Within transition-state theory on optB88-vdW//r²SCAN+rVV10 (no better than guessing on published processes), the initial uptake of HfCl4 after the inhibitor (dimethylamino)trimethylsilane (100 Pa; a full layer wherever it stays) on Si0.5Ge0.5(100)-(2×1), with one H on each dimer atom versus amorphous SiO2 with 4.1 OH per nm² (precursor at 10 Pa) (remark: r2SCAN+rVV10 missed its lab check on sticking probabilities; first steps on ideal surfaces, not a film's selectivity; one patch of a glass that a learned potential made; the limits are for a further step that takes 1 s or no time; the slab has a lower form; this approach missed its lab check on selectivity; uptake on SiO2 may be too high) is found to have a log10[r<sub>uptake</sub>(H-terminated SiGe)/r<sub>uptake</sub>(SiO<sub>2</sub>)] at 150 °C (lower bound) of -1.3, a log10[r<sub>uptake</sub>(H-terminated SiGe)/r<sub>uptake</sub>(SiO<sub>2</sub>)] at 250 °C (lower bound) of -0.7, an upper bound on log10 of the uptake rate ratio of H-terminated SiGe to SiO<sub>2</sub> at 150 °C of 1.7 and an upper bound on log10 of the uptake rate ratio of H-terminated SiGe to SiO<sub>2</sub> at 250 °C of 1.6.